- Mo(110) with half a monolayer of O adsorbed at three-fold hollows in a (2×1) pattern, O atom (bonded to C and Si; one of 2 alike) of intact adsorbed Si(OEt)4, coverage 0.89 per nm²: r²SCAN ΔSCF on r²SCAN+rVV10 geometries (remark: not checked against measurements; at best metastable, as a reacted form is lower; the hole is probably overscreened in this small cell) core-level O 1s binding-energy shift (relative to O bonded to C and Si in gaseous Si(OEt)4, after adding the adsorbate-free surface's work function) 0.24 eV, final-state (screening) part of the O 1s shift (relative to O bonded to C and Si in gaseous Si(OEt)4, after adding the adsorbate-free surface's work function) -1.34 eV
- (100) surface of HfF4, ligand transfer F* + In(CH3)3 → CH3* + InF(CH3)2, which hands CH3 to a top Hf atom (originally bonded to 6 F), 1.52 nm² cell: transition-state theory on RPBE//r²SCAN+rVV10 (remark: r2SCAN+rVV10 missed its lab check on barriers; the products lie above the transition state) log10 of the rate per vacant site in s⁻¹ for barrier crossing from the gas phase, 1 Torr and 250 °C -7.9, log10 of the rate per vacant site in s⁻¹ for barrier crossing from the gas phase, 1 Torr and 350 °C -6.8
- Ti migration in bulk fcc Ir: RPBE (remark: the same calculation in r2SCAN missed its lab check) energy of Ti in the substitutional position above its ground-state configuration there 0.00 eV, excess energy of the Ti_Ir–V_Ir defect complex over the most favorable Ti state there 1.50 eV
- AlH3(N(CH3)3) adsorbed on Rh(111) precovered with 2.5 Me-amd per nm², 1.57 nm² cell, Me-amd: N,N'-dimethylacetamidinate: optB88-vdW//rev-vdW-DF2 (remark: the same calculation in rev-vdW-DF2 missed its lab check on clean surfaces; it may split as it lands) chemisorption or physisorption energy (negative if bound) -3.13 eV
- monoclinic P21/c HfO2 co-doped with Al (3.12%) and P (3.12%) on the cation sublattice, stress-free, one quasi-random Hf30AlPO64 cell: DFT (r2SCAN) (remark: not checked against measurements) orientationally averaged ε∞ 4.45
- the gas-phase protolysis WOCl4 + HN(CH3)2 → WO(N(CH3)2)Cl3 + HCl: transition-state theory with Eckart tunneling on r²SCAN-D4//ωB97X-D3(BJ) (remark: the same calculation in ωB97M-V missed its lab check on rates) log₁₀ of the rate coefficient in cm³ molecule⁻¹ s⁻¹ at 100 °C in the high-pressure limit -17.6, log₁₀ of the rate coefficient in cm³ molecule⁻¹ s⁻¹ at 200 °C in the high-pressure limit -17.0, log₁₀ of the rate coefficient in cm³ molecule⁻¹ s⁻¹ at 300 °C in the high-pressure limit -16.5, log₁₀ of the rate coefficient in cm³ molecule⁻¹ s⁻¹ at 400 °C in the high-pressure limit -16.1
- monoclinic ZrO2 (P21/c), Cl on O's site next to Sc on Zr's site, charge +2, at a 3-fold site of O, C1 symmetry, atom: the defect's Cl, with 1 O, 1 Sc and 2 Zr as neighbours: PBEsol at r²SCAN's lattice Einstein wavenumber ν̃_E in the stiffest direction with the remaining atoms held fixed 326 cm⁻¹
- Si3N4 on the polar faces of Al0.25Ga0.75N, Si atom (bonded to 3 N at 1.73 to 1.78 Å and 1 Si at 2.44 Å; 1.4 Å from the defect's centre; 4.8 Å into the amorphous Si3N4 from the interface at the N face (000-1) of Al0.25Ga0.75N) at an N vacancy (charge +1; 5.3 Å into the amorphous Si3N4 from the interface at the N face (000-1) of Al0.25Ga0.75N) in a stack: HSE06 ΔSCF (remark: atoms' shifts narrowly missed their lab check; one small model of the interface; includes a wider rearrangement of the stack; the frozen core made Si's shifts 12% too large in test molecules) XPS binding-energy shift of Si 2p from the same atom's defect-free value -0.34 eV